DFT results

compound & case & method & remark & E$_B$(C 1s) (E$_F$ = 0, calibrated to one experimental line) [eV] \\
\hline
clean (100)-oriented TiN surface & C atom (in C5H5Ru; bonded to H, 2 C and Ru; one of 5 alike) of the adsorbed product of the step RuCp2 → Ru(C5H5)* + C5H5*, coverage 0.86 per nm² & r2SCAN ΔSCF on r2SCAN+rVV10 geometries & its lab check passed, but had no case like this; the product may have lower forms & 284.83 \\